formula & symmetry & system & theory & remark & result \\
\hline
adsorbed BBr$_3$ on W(110) & - & - & optB88-vdW//rev-vdW-DF2 & the same calculation in rev-vdW-DF2 missed its lab check on binding energies; some starts fell apart, so it may be short-lived & ΔG of adsorption at 200 °C and a pressure of 10 Pa, harmonic adsorbate model 0.45 eV; ΔG of adsorption at 300 °C and a pressure of 10 Pa, harmonic adsorbate model 0.70 eV; ΔG of adsorption at 400 °C and a pressure of 10 Pa, harmonic adsorbate model 0.95 eV \\
low quartz (silicon(IV) oxide) & - & C$_\text{Si}$–Cu$_\text{i}$, charge +2, C1 symmetry, local vibrational mode: the 2nd highest of 2 & PBEsol at r²SCAN's lattice & its lab check passed, but had no case like this & wave number within the harmonic approximation 1441 1/cm \\
4H-carborundum & P6$_3$mc, #186 & F$_\text{C}$–V$_\text{C}$, 4H polytype, charge 0, spin 1/2, on the quasi-cubic site of C and the quasi-cubic site of C, about C1 symmetry, nucleus: Si with 3 C at 1.88 to 1.96 Å and 1 Si at 2.43 Å, 2.96 Å from the atom with the most spin & hybrid DFT (HSE06) & the isotropic part lacks core polarization & smallest-magnitude principal value of the ²⁹Si hyperfine tensor -52.3 MHz; ²⁹Si hyperfine parameter A$_2$ (principal values ordered by magnitude) -52.9 MHz; largest-magnitude principal value of the ²⁹Si hyperfine tensor -62.0 MHz \\
cubic rocksalt (B1) Al$_{0.75}$Sc$_{0.25}$N with calcium and zirconium substituting 2.08% and 2.08% of the cations, respectively & - & 0 GPa, Al$_{34}$Sc$_{12}$ZrCaN$_{48}$ quasirandom supercell, single configuration & r²SCAN+rVV10 & - & mean Bader charge on Al atoms 2.52 e; mean Bader charge on Sc atoms 1.89 e; mean Bader charge on Ca atoms 1.36 e; mean Bader charge on Zr atoms 2.39 e; mean Bader charge on N atoms -2.34 e \\
initially clean NiAl(110) after adsorption of 1.1 N atoms per nm² & - & reaction N(g) → N(surface), A = 0.92 nm² per surface cell & rev-vdW-DF2//r²SCAN+rVV10 & r2SCAN+rVV10 missed its lab check & mean reaction energy between zero coverage and this coverage -5.52 eV \\
hydroxylated α-Al2O3(0001), with 15.3 bridging OH per nm² & - & surface O atom (bonded to H and 2 Al, and to Ga of the adsorbate; donating 2 H bonds to O; 0.1 Å above the adsorbate-free surface's top heavy atom) beside intact adsorbed GaMe3, coverage 0.73 per nm² & HSE06 ΔSCF on r²SCAN+rVV10 geometries & its lab check passed, but had no case like this & BE(O 1s) relative to E$_{vac}$ of the surface prior to adsorption (single-line experimental calibration) 535.98 eV; ΔE$_B$(O 1s) relative to the substrate line 1.82 eV \\
gas-phase addition reaction of WO$_2$Cl$_2$ with BCl$_3$ giving WO(BCl$_2$O)Cl$_3$ & - & - & ωB97X-D3(BJ) & - & B···Cl separation in the product after cleavage of this bond 3.41 Å; residual B···Cl Mayer bond order in the product after cleavage of that bond 0.00; r(W–Cl) for the bond formed in the product 2.29 Å; W-Cl Mayer BO (bond formed, product) 1.11; r(B–O) for the bond formed in the product 1.34 Å; B-O Mayer BO (bond formed, product) 1.33 \\
adsorbed MoHI$_3$ on Mo(110) & - & - & optB88-vdW//rev-vdW-DF2 & the same calculation in rev-vdW-DF2 missed its lab check; some starts fell apart, so it may be short-lived & formation energy with Mo(s), HI(g) and H$_2$(g) as reference states -6.93 eV \\
amorphous indium-zinc oxide (2:1 In:Zn) & - & In atom (bonded to 5 O; to 4 O without the defect; 2.59 Å from the defect) at interstitial H (charge +1; as a hydroxyl; nearest metals In at 2.6 Å, Zn at 2.6 Å, In at 2.7 Å, In at 3.1 Å and In at 3.2 Å) & LAK on r²SCAN geometries & such values missed their lab check, which had only other elements; a learned potential made the glass; includes a lasting rearrangement of the glass & ¹¹⁵In quadrupolar coupling constant C_Q -116 MHz \\
amorphous HfO$_2$ film surface with an areal OH density of 6.7/nm² & - & reaction CF3C2H4SH → C3H4F3S* + H* (by S-H scission), slab cell with a surface area of 1.19 nm² & r²SCAN+rVV10 & not checked against measurements; one patch of a glass that a learned potential made; the product is barely a minimum & reaction energy to the adsorbed products, relative to the separated reactants -1.05 eV \\
surface decomposition of SiBr$_2$Cl* to SiBrCl* + Br* on the Si termination of tetragonal-phase MoSi$_2$(112) & - & - & optB88-vdW//rev-vdW-DF2 & the same calculation in rev-vdW-DF2 missed its lab check & barrier height from the adsorbed reactant to the transition state 0.23 eV \\
low-density a-InGaZnO$_4$ model with ρ = 5.53 g·cm⁻³ & - & O atom (neighbours Ga at 1.83 Å (which has 4 O), Ga at 1.87 Å (3 O), Zn at 1.90 Å (4 O); 3.48 Å from the defect) at an O vacancy (charge 0; the missing O was bonded to 3 In and 1 Ga; nearest metals In at 1.5 Å, Ga at 1.8 Å, In at 2.6 Å, In at 2.7 Å and Ga at 3.2 Å) & LAK ΔSCF on r²SCAN geometries & not checked against measurements; a learned potential made the glass; includes a lasting rearrangement of the glass & O 1s BE shift vs. mean O BE of the defect-free film 0.00 eV \\
rutile TiO2 with 3 Si for Ti in 8 formula units & - & one quasi-random cell, stress-free, space group P-1, the ideal rutile cell's axes a ≤ b, single domain at 0 K and fixed strain & DFT (PBEsol) & the same calculation in r2SCAN+rVV10 missed its lab check; functionals give different space groups; undoped rutile TiO2 comes out much too soft & isotropic average of the static dielectric tensor 42.7; static relative permittivity along the a axis 44.4; static permittivity in the b direction 46.3; c-axis static dielectric constant 37.3 \\
the reaction chain-C6* → CCCCC* + C* on Al-terminated RuAl(100) & - & chain-C6: a chain of bare carbon atoms & optB88-vdW//rev-vdW-DF2 & not checked against measurements & ΔE of reaction with adsorbates at infinite separation 0.40 eV \\
O vacancy in amorphous In–Ga–Zn–O with a cation ratio In:Ga:Zn of 1:2:1 & - & 171-atom cell, configuration 4 & r²SCAN + transition-state theory & a learned potential made the glass; not checked against measurements; corrected for the glass's own relaxation & log₁₀(D / cm² s⁻¹) at 100 °C for E$_F$ = E$_{CBM}$, including trapping at q = 0 -27.1; log₁₀(D / cm² s⁻¹) at 200 °C for E$_F$ = E$_{CBM}$, including trapping at q = 0 -21.7; log₁₀(D / cm² s⁻¹) at 300 °C for E$_F$ = E$_{CBM}$, including trapping at q = 0 -18.2; log₁₀(D / cm² s⁻¹) at 400 °C for E$_F$ = E$_{CBM}$, including trapping at q = 0 -15.7 \\
antiparallel bilayer of GaS in AbbA BaaB stacking & - & stacking order: bottom → top, anions: uppercase & HSE06 on r²SCAN+rVV10 geometries & not checked against measurements & calculated E$_g$ 2.84 eV \\